Simulation summary

formula, case, functional, remark, result
amorphous-phase Ga2O3, "O vacancy holding one H (charge 0; as H on metal; the missing O was bonded to 3 Ga; nearest metals Ga at 1.7 Å, Ga at 2.0 Å, Ga at 2.2 Å, Ga at 3.0 Å and Ga at 3.4 Å)", HSE06 on r²SCAN geometries, not checked against measurements; a learned potential made the glass; this form is never the stable one in HSE06, "overall ESR hyperfine broadening from In, Ga and H nuclei (standard deviation σ) 73.0 mT; overall ESR hyperfine broadening from In, Ga and H nuclei (standard deviation σ, single dominant nucleus excluded) 44.7 mT; spin delocalization (participation ratio, fraction of the ~180-atom cell) 0.046"
"bare WC(0001), ending in W", "HfCl4 adsorbed, 0.88 nm² cell", transition-state theory on r²SCAN+rVV10, "not checked against measurements; a lower, reacted state exists; the adsorbed molecule has a nearly broken bond", "Arrhenius E_des for intact molecular desorption at 250 °C 2.50 eV; log10 of the pre-exponential factor for molecular desorption in s⁻¹ at 250 °C 17.4; lg(k_des/s⁻¹), molecular desorption, T = 150 °C -12.4; lg(k_des/s⁻¹), molecular desorption, T = 250 °C -6.7; lg(k_des/s⁻¹), molecular desorption, T = 350 °C -2.9; lg(k_des/s⁻¹), molecular desorption, T = 450 °C -0.1"
the reaction RhCl(PF3)2* + AlI3* → Rh(PF3)2* + AlClI3* on Al/Rh-terminated RhAl(110), -, optB88-vdW//rev-vdW-DF2, "the same calculation in rev-vdW-DF2 missed its lab check; only an estimate, as no saddle converged; further bonds break past the saddle", activation energy relative to the separately adsorbed reactants 0.30 eV
gas-phase reaction [In(SiH3)3]2 → 2 In(SiH3)3, -, CCSD(T)//PBE0-D3(BJ), not checked against measurements, enthalpy of dissociation at 298 K 71.0 kJ/mol